DFT results

Task: estimate the HSE06 result for Cl on O's site next to Sr on Zr's site in monoclinic ZrO2 (P21/c) (remark: the host may rearrange around Cl_O(+3); the host may rearrange around Sr_Zr(0)).
Answer: association energy (isolated defects minus complex) for Cl<sub>O</sub><sup>•••</sup> + Sr<sub>Zr</sub><sup>×</sup> + h⁺ -> (Cl<sub>O</sub>–Sr<sub>Zr</sub>)<sup>••••</sup> 1.18 eV and association energy (isolated defects minus complex) for Cl<sub>O</sub><sup>•••</sup> + Sr<sub>Zr</sub><sup>×</sup> -> (Cl<sub>O</sub>–Sr<sub>Zr</sub>)<sup>•••</sup> 1.06 eV

Q: What does r2SCAN with spin–orbit coupling give for MgMnZn6 (Pmm2)?
A: The orbital moment per Mn atom (M ∥ a) is 0.012 μB and the orbital moment per Mn atom for M ∥ [0 −0.09 1] is 0.010 μB.

Task: estimate the r2SCAN result for Zn<sub>2</sub>La<sub>4</sub>S (#12).
Answer: zz component of the Zn electric-field-gradient tensor in its principal axis system -4.64 ×10²¹ V/m², EFG asymmetry (Zn) 0.21, Zn quadrupolar coupling magnitude 13.7 MHz, highest zero-field quadrupole resonance frequency of the Zn nuclei 4.07 MHz, zz component of the S electric-field-gradient tensor in its principal axis system 0.60 ×10²¹ V/m² and EFG asymmetry (S) 0.32

Task: estimate the r2SCAN with HSE06 band edges result for the tin self-interstitial (Sn<sub>i</sub>) in scrutinyite-type tin dioxide (in the growth environment that most promotes this defect) (remark: further charges may be stable).
Answer: defect formation energy at mid-gap -0.72 eV

Q: What does r2SCAN give for PdIr<sub>2</sub>Mg<sub>3</sub>Y<sub>3</sub> (#189)?
A: The lowest-energy plasmon is 9.06 eV.

Q: What does r2SCAN with HSE06 band edges give for V on Zn's site in AgZnVO4 (I-4) (in equilibrium with the phases into which the crystal would decompose) (remark: further charges may be stable)?
A: The defect formation energy of the +3 charge state for E<sub>F</sub> at the valence band edge is -1.50 eV and the defect formation energy of the +2 charge state for E<sub>F</sub> at the valence band edge is -0.68 eV.

Q: What does r2SCAN with spin–orbit coupling give for SnMnBr<sub>4</sub> (#12)?
A: The MAE per unit volume is 0.0003 MJ/m³ and the MCA energy is 0.0004 meV per magnetic atom.

Q: What does r2SCAN with spin–orbit coupling give for MnLaGe<sub>2</sub> (#63)?
A: The La orbital moment for magnetization along the b axis is -0.002 μB, the Mn orbital moment for magnetization along the b axis is 0.011 μB, the La orbital moment for magnetization along the c axis is -0.002 μB and the Mn orbital moment for magnetization along the c axis is 0.015 μB.

Task: estimate the HSE06 with spin–orbit coupling result for electrons in ZnS (P63mc).
Answer: thermoelectric power at 600 K and a carrier density of 1e+18 cm⁻³ -378 μV/K, thermoelectric power at 600 K and a carrier density of 1e+19 cm⁻³ -190 μV/K and thermoelectric power at 600 K and a carrier density of 1e+20 cm⁻³ -58 μV/K

Task: estimate the DD-RSH-CAM result for an oxygen monovacancy (VO) in BaZn<sub>2</sub>P<sub>2</sub>O<sub>8</sub> (#14) (site multiplicity 4, Wyckoff letter e, coordinates 0.44 0.65 0.62) (remark: further charges may be stable).
Answer: transition level ε(2+/0) measured from the VBM 4.50 eV and transition level ε(2+/0) measured down from the CBM 4.40 eV

Q: What does HSE06 give for Ti<sub>2</sub>CaS<sub>4</sub> (#12)?
A: The computed energy band gap is 0.91 eV.

Task: estimate the r2SCAN with HSE06 band edges result for tungsten substituting for niobium (WNb) in Pb<sub>2</sub>NbO<sub>8</sub>Se<sub>2</sub>Cl (#4) (in the growth environment that most promotes this defect) (remark: further charges may be stable).
Answer: defect formation energy of the +1 charge state for E<sub>F</sub> at the valence band edge -1.85 eV and defect formation energy of the -1 charge state for E<sub>F</sub> at the valence band edge 4.90 eV